Computed values

ZnSe (F-43m), (111) surface, top Se atom on the Se termination, 19.6 Å thick (1×1) slab with opposite Zn and Se terminations, cut between layers 2.45 Å apart and relaxed by DFT-r2SCAN (remark: may depend on the slab's thickness) -> vertical shift from the bulk lattice site (positive towards the vacuum) 0.10 Å, magnitude of the lateral shift from the unrelaxed bulk position 0.00 Å, Bader charge -0.66 e, closest Se-Zn contact 2.457 Å